Simulation summary

trigonal Nd2TeS2 (P-3m1, #164)
functional: HSE06
remark: 4f levels left out
theoretical min. direct gap: 2.76 eV

tetragonal BaIr2Sn2 (I4/mmm, #139), NM calculation
functional: PBE
V/N: 24.0 Å^3/atom

orthorhombic Tl2TiO3 (Cmc21, #36)
functional: HSE06
theoretical min. direct gap: 3.25 eV

+0.5%-strained AlN/GaN heterojunction with Sc on its 14 ML barrier and In incorporated in channel monolayer 3
functional: PBEsol
remark: planes in order from the GaN
carrier density per unit area: 52.0 10¹²/cm²
buckling height of the least buckled nitride plane: 0.54 Å
electron gas depth: 5.32 Å
sub-band separation: 0.988 eV